First-principles data

With r2SCAN meta-GGA, we obtain for ZnO (P63mc) with Ti on 6.25% of the Zn sites (2.6×10²¹ cm⁻³) (periodic array of neutral dopants, at the undoped r2SCAN lattice, site symmetry 3m) (remark: not checked against measurements) an average Ti nearest-neighbor distance of 1.932 Å, a d_min(Ti–NN) of 1.931 Å, a longest first-neighbour distance around the titanium atom of 1.934 Å, a magnitude of the Ti off-centring from the lattice site of 0.06 Å, a spin magnetic moment per dopant atom of 0.92 Bohr magnetons and an average distance from the original host atom to its nearest neighbors before substitution of 1.973 Å.